At the SevenNet-l3i5 (machine-learned potential) level, a silicon atom occupying a nitrogen lattice site (Si_N) (site 1 of 3) in In2 N6 Sc3 Y1 (space group C2) (on 1 of 18 sublattice sites) shows a substitution energy of 4.09 eV.
According to mBEEF, a nitrogen atom occupying an oxygen lattice site (N_O) (2-fold site) in B2 Ba1 Fe2 O7 (space group R32) (on 1 of 28 sublattice sites) (remark: not the ground state; doubtful: it includes the strain energy of another functional's geometry) has a substitution energy of 4.93 eV.